First-principles data

Compound	Space group	System	Functional	Remark	Density of states within about 0.2 eV of the Fermi energy [states/eV per atom]
monoclinic TaSn$_3$S$_4$Se$_4$	No. 6	two-dimensional (2D) nanosheet, 3 layers thick	r²SCAN+D3(BJ)	doubtful	0.220
IrCo2Al4	R-3m	-	HSE06	-	0.469
Zr3Zn2O	P4132	(001) surface, 3.6 Å film	LDA	-	1.058
(110)-oriented tetragonal NbRhAl$_2$ surface	No. 123	t$_{film}$ = 8.3 Å	r2SCAN	-	0.599